Simulation summary

O vacancy near the amorphous Al2O3/β-Ga2O3(-201) interface, 1.1 Å into β-Ga2O3 from interface 1, site bonded to 3 Ga by HSE06 hybrid DFT (remark: one site in one model; not converged with the cell's size; this method missed its lab check) => (+2/0) trap energy level above the β-Ga2O3 valence band (ET − EV) 2.38 eV, transition level below conduction band of β-Ga2O3 (+2/0) 1.82 eV, Fermi level above the amorphous Al2O3 VBM at which charge states +2 and 0 have equal formation energy 1.69 eV, thermodynamic transition level (+2/0), energy below the conduction band minimum of amorphous Al2O3 3.74 eV